Simulation summary

When a C atom (bonded to 3 H and N; C-N 1.45 Å; one of 2 alike) of intact adsorbed Hf(NEtMe)4 on fluorinated monoclinic HfO2(-111) with a surface F density of 18.3 × 10¹⁴ cm⁻² (adsorbed at a surface density of 0.76 × 10¹⁴ per cm²) is calculated with r²SCAN+rVV10 (remark: the surface is metastable, as it has a lower form; a bond of the surface opens), the smallest bonded C–H distance is 1.09 angstrom, the longest C–H bond length is 1.10 angstrom and the vertical position with respect to the top non-H surface atom prior to adsorption is 5.4 angstrom.